{"formula": "ordered AlAs0.75P0.25", "sg": "Cm", "xc": "r²SCAN", "remark": "doubtful: it includes the strain energy of another functional's geometry", "heat of formation [eV/atom]": -0.65}
{"formula": "ordered NbAs0.5P0.5", "sg": "Imm2", "case": "neutral Nb-site vacancy (next to 4 As and 2 P), +2% biaxial strain in the (001) plane ({001} in the parent tetragonal cell), 36-atom supercell", "xc": "GGA-PBE", "average outward displacement of the defect's nearest neighbors [Å]": -0.043, "max. displacement of host atoms [Å]": 0.078}
{"formula": "IrWO5", "sg": "Amm2", "xc": "PET-OMat-S (machine-learned potential)", "bulk elastic modulus [GPa]": 193}
{"formula": "tantalum tungsten oxide (TaWO4)", "sg": "Cmmm", "case": "neutral O-site vacancy (next to 1 Ta and 2 W), vs. pure elements, 24 atoms/cell", "xc": "r²SCAN", "E_f [eV]": 4.55}